Calculations on TaAu (P21/m, no. 11) (on the lattice of VAu) with DFT (r2SCAN) (remark: without LO-TO splitting) yield a highest Γ-point phonon frequency of 230 cm-1.
Calculations on NbVAl2 (I4/mmm, no. 139) with hybrid DFT (HSE06) (remark: without LO-TO splitting) yield a highest Γ-point phonon frequency of 350 cm-1.
Calculations on Cs2LiAlCl6 (Fm-3m, no. 225) (at 1 GPa) with DFT (r2SCAN) (remark: without LO-TO splitting) yield a highest Γ-point phonon frequency of 337 cm-1.
Calculations on La3Mg2Ga (P-3m1, no. 164) with hybrid DFT (HSE06) (remark: without LO-TO splitting) yield a highest Γ-point phonon frequency of 208 cm-1.
Calculations on Ca2SF2 (P-3m1, no. 164) (+1.5% shear strain between [0001] and [1-100]) with HSEsol (remark: without LO-TO splitting) yield a highest Γ-point phonon frequency of 336 cm-1.
Calculations on HgAsP (R3m, no. 160) with MACE-MPA-0 (machine-learned potential) (remark: doubtful: it relaxed to a cell whose proportions differ from the given one's by over 8%; without LO-TO splitting) yield a highest Γ-point phonon frequency of 332 cm-1.
With DFT-LDA, we obtain for H4SnP2F2 (C2/m) (remark: without LO-TO splitting) a highest Γ-point phonon frequency of 2359 cm-1.
With DFT (r2SCAN), we obtain for Ni2AuCd (P4/mmm, no. 123) (-1% uniaxial strain along [100]) (remark: without LO-TO splitting) a highest Γ-point phonon frequency of 225 cm-1.
Calculations on CsLiO2Cl (Cm, no. 8) with SevenNet-0 (machine-learned potential) (remark: without LO-TO splitting) yield a highest Γ-point phonon frequency of 1229 cm-1.
Calculations on Zn2ScNO2 (Cmc21, no. 36) with DFT (r2SCAN) (remark: without LO-TO splitting) yield a highest Γ-point phonon frequency of 610 cm-1.
With EAM (force field), we obtain for Ta2FeCoPt4 (Cmmm, no. 65) (on the lattice of Ta2FeCoNi4) (remark: without LO-TO splitting) a highest Γ-point phonon frequency of 307 cm-1.
With DFT-LDA, we obtain for elemental fluorine (F) (R-3m, no. 166) (remark: without LO-TO splitting) a highest Γ-point phonon frequency of 975 cm-1.